DFT results

1. (110)-oriented cubic Mg₃ZnTe₄ surface in P-43m: r2SCAN+rVV10 surface energy γ 0.45 J/m²
2. rhombohedral CuFeO₃ in R-3: Meep, on r2SCAN+U with the gap of HSE06 extinction ratio of the wire-grid polarizer at 365 nm 17.5 dB, optical transmittance of the wire grid at a wavelength of 365 nm 67 %
3. tetragonal Gd₃AlO in P4/mbm, temperature: 300: Boltzmann equation in r2SCAN (remark: without scattering by electrons or spins; metallic, and in good metals electrons carry most of the heat; the lattice part leaves out scattering by electrons, so may be too high) direction-averaged lattice contribution to the thermal conductivity at 300 K from Boltzmann transport theory at the r2SCAN level 4.16 W/mK, minimum over directions of the r2SCAN lattice thermal conductivity (LTC) at 300 K 3.11 W/mK, lattice thermal conductivity anisotropy ratio κ_max/κ_min at 300 K (BTE, r2SCAN) 1.51
4. orthorhombic YCrO₃ in Pnma: r²SCAN volumetric mass density 5.74 g/cm^3, energy above the convex hull of competing phases -57 meV per atom, atomization energy per atom 6.43 eV/atom; vs measured: density = 5.746 g/cm³ (perovskite, from unit-cell volume)
5. monoclinic Mg₂Si₅N₈ in Cc: an optimally tuned hybrid (PBE-based) computed E_g^dir − E_g (optimally tuned hybrid) 0.09 eV, optimally tuned short-range exact-exchange fraction 29.4 %, spread of the WF selected for tuning 1.32 Å²
6. (010)-oriented orthorhombic PbB₄O₇ surface in Pmn2₁: r2SCAN+rVV10 VBM depth below vacuum 6.89 eV
7. Cu2MgSiSe4 in I-42m: HSE06 computed E_g 2.02 eV
8. monoclinic Pd₆Ag₃Te in C2/m, temperature: 300: Boltzmann equation in r2SCAN (remark: without scattering by electrons; metallic, and in good metals electrons carry most of the heat; the lattice part leaves out scattering by electrons, so may be too high) avg. lattice thermal conductivity (LTC) at 300 K with the r2SCAN meta-GGA 1.36 W/mK, worst-direction phonon thermal conductivity k_ph at 300 K (Boltzmann transport, r2SCAN) 1.16 W/mK, lattice thermal conductivity anisotropy ratio κ_max/κ_min at 300 K (BTE, r2SCAN) 1.39
9. W3CoB3 in Cmcm, (131) surface, no spin: r²SCAN surface energy γ 3.38 J/m²
10. (010)-oriented monoclinic Mg₂Ag₅ surface in C2/c: r²SCAN surface energy γ 0.92 J/m²
11. orthorhombic Ru₃Rh₅ in Pmm2: r²SCAN relative spread of the superconducting gap over the Fermi surface (r2SCAN, with any SOC correction) 35 %, clean-limit λ_L (r2SCAN, SOC-corrected where applicable) 41 nm, r2SCAN superconducting coherence length in the clean limit, including any spin-orbit correction 220 nm, electron–phonon coupling constant times mean square phonon energy 256 meV², logarithmic average phonon frequency ω_log in r2SCAN, including any spin-orbit correction 21.2 meV
12. monoclinic Sc₃Ti₂N₄ in C2/m: phonons alone in r2SCAN, at 300 K r2SCAN electron mean free path at 300 K, including any spin-orbit correction 6.6 nm, resistivity due to electron-phonon scattering at 300 K 41.96 μΩ-cm